At the r²SCAN level, Ta2Nb3W2 [C2/m] shows an avg. Bader vol. (Ta) of 16.9 Å³, an avg. Bader vol. (Nb) of 16.0 Å³ and an avg. Bader vol. (W) of 19.8 Å³. According to r²SCAN, CuScS2 [R3m] has an avg. Bader vol. (Cu) of 13.8 Å³, an avg. Bader vol. (Sc) of 10.0 Å³ and an avg. Bader vol. (S) of 25.1 Å³.